Simulation summary

Calculations on the reaction Sn(NMe3)2* + 4 F* → Sn vacancy + SnF4(NMe3)2(g) at a top Sn atom (originally bonded to 6 F) on SnF4(001) (1.65 nm² cell) with ωB97M-V//r2SCAN+rVV10 (remark: not checked against measurements; a state may be metastable) yield an energy cost of releasing the etch product from the surface into the gas phase of 2.80 eV. Calculations on the reaction Al(CH3)* + 2 F* → Al vacancy + AlF2(CH3)(g) at a top Al atom (originally bonded to 3 F and 3 O) on fluorinated α-Al2O3(0001) with 10.2×10¹⁴ F/cm² (rebuilt surface, 1.37 nm² simulation cell) with HSE06-D3(BJ)//r2SCAN+rVV10 (remark: not checked against measurements; a state may be metastable; the surface has many rebuilt forms, and lower ones may exist) yield an energy cost of releasing the etch product from the surface into the gas phase of 4.42 eV. With HSE06-D3(BJ)//r2SCAN+rVV10, we obtain for the reaction Sn(HCOO)3* + F* → Sn vacancy + SnF(HCOO)3(g) at a top Sn atom (originally bonded to 5 O and 1 F) on fluorinated (110) surface of rutile SnO2 bearing 9.3 F atoms per nm² (A = 1.29 nm² per surface cell) (remark: not checked against measurements; a state may be metastable; sensitive to the slab's thickness) an energy cost of releasing the etch product from the surface into the gas phase of 4.04 eV. With RPBE//r2SCAN+rVV10, we obtain for the reaction La(OH)* + 2 Cl* → La vacancy + LaCl2(OH)(g) at a top La atom (originally bonded to 8 Cl) on LaCl3 (10-10) surface (A = 1.96 nm² per surface cell) (remark: not checked against measurements) an energy cost of releasing the etch product from the surface into the gas phase of 2.48 eV.